DFT results

NbNiP (Pnma); r²SCAN; net magnetic moment: 0.00 μB/atom